Crystal & Space group & Case & Functional & Remark & Result \\
\hline
(001)-oriented GeSiTi surface & C2/c & 10.8 Å slab & DFT-PBEsol & - & electron work function 3.96 eV \\
(110)-oriented S4SnZr surface & Imma & 10.2 Å slab & HSE06@PBE & - & IP 6.76 eV \\
2H-WTe2 & P63/mmc & sheet, 2 layers & DFT (LDA) & - & IP 4.74 eV \\
BiO3Ru & R3c & - & DFT-PBE & - & formation enthalpy -0.93 eV per atom \\
AgGa3Li4Mg8 & Pm-3m & - & DFT-PBE & - & cell volume per atom 18.6 Å³ per atom \\
FeNNi & P4/mmm & neutral Fe_Ni, 24 atoms per supercell, pure elements as reference & DFT (r2SCAN) & doubtful: it includes the strain energy of another functional's geometry & ΔE_f 0.31 eV \\
α-hafnium nitride bromide & - & atomically thin sheet, 3-layer slab & PBE+D3(BJ) & - & mean nearest-neighbor separation 2.333 angstrom; thickness excluding van der Waals radii 23.15 angstrom; average spacing between neighboring layers 8.628 angstrom \\
(010)-oriented As2GaIn2Sb surface & Imm2 & 13.1 Å slab & DFT-PBEsol & - & IP 4.60 eV \\
BiS3Sb & - & atomically thin sheet & vdW-DF-cx & - & conduction band minimum below the vacuum level 5.19 eV \\
MoOS & F-43m & (110) surface, 5.9 Å film & SevenNet-0 (machine-learned potential) & - & surface energy γ 0.19 J m⁻² \\
GeMn6NdSi5 & P6mm & - & DFT-PBE & - & net magnetic moment μ 1.02 Bohr magnetons per atom \\
C2FSc3 & P-3m1 & neutral V_C, 24 atoms per supercell, pure elements as reference & SevenNet-0 (machine-learned potential) & - & ΔE_f 1.66 eV \\